First-principles data

| Compound | Symmetry | Case | Theory | Remark | E_surf [J/m2] |
|---|---|---|---|---|---|
| NaInSi2O6 pyroxene(001) surface | - | film thickness 5.1 Å | HSE06 hybrid DFT | - | 1.3 |
| Li2BaSrBi2(11-20) surface | #164 | film thickness 7.4 Å | r2SCAN meta-GGA | - | 0.6 |
| Ta2Si(100) surface | #140 | film thickness 9.2 Å | HSE06 hybrid DFT | doubtful: it includes the strain energy of another functional's geometry | 3.5 |
| WFe5Al4 | P4/mmm | (101) surface, 11.3 Å film | DFT (PBEsol) | - | 2.8 |
| MoAl4 | I4/m | (001) surface, 10.5 Å film | HSE06 hybrid DFT | doubtful: it includes the strain energy of another functional's geometry | 1.9 |
| Ga4N3As(010) surface | #8 | film thickness 5.0 Å | PET-MAD-S 1.6 (machine-learned potential) | - | 0.9 |
| SrCF(010) surface | #12 | film thickness 6.1 Å | r²SCAN+rVV10 | - | 0.8 |
| Ru3Ir2NiAl2 | P4/mmm | (110) surface, 3.9 Å film | r2SCAN meta-GGA | - | 2.7 |